Simulation summary

Crystal & System & Functional & r(Zr–O_leaving) [Å] & d(Zr–F) of the new bond [Å] & Angle between the newly bound group and the leaving group at the reaction center [deg] \\
\hline
intermediate 2 of the aqueous Zr(OH)3-OZr(OH)3 + HF reaction (Zr-O bond breaking, cluster model of ZrO2) & 1 further explicit water, etchant at 1 mol/L, a path on which the metal first binds the new group; at this point: with the bond whole and a new group other than water on the metal & B3LYP-D4/C-PCM & 2.201 & 2.008 & 171 \\